Simulation summary

* MoO3-II in P21/m, sheet, 1 layer: PBEsol electron affinity χ 6.82 eV; vs experiment: MoO3 (Pnma): electron affinity = 6.4 eV